{"formula": "reaction MoOCl4(g) + 2 chd(g) → Mo(s) + 2 C6H6(g) + 1/2 O2(g) + 4 HCl(g)", "case": "chd: 1,3-cyclohexadiene", "xc": "ωB97M-V with measured sublimation enthalpies", "remark": "this method missed its lab check", "298 K reaction enthalpy [eV]": 0.72}
{"formula": "the reaction Ru(acac)3(g) + 9 O2(g) → Ru(s) + 9 CO2(g) + 6 CO(g) + 21/2 H2(g)", "case": "acac: acetylacetonate", "xc": "ωB97M(2) with measured sublimation enthalpies", "remark": "the same calculation in ωB97M-V missed its lab check", "298 K reaction enthalpy [eV]": -31.59}
{"formula": "reaction 1/2 [RhCl(PF3)2]2(g) → Rh(s) + 2 PF3(g) + 1/2 Cl2(g)", "xc": "ωB97M(2) with measured sublimation enthalpies", "remark": "the same calculation in ωB97M-V missed its lab check", "298 K reaction enthalpy [eV]": 2.08}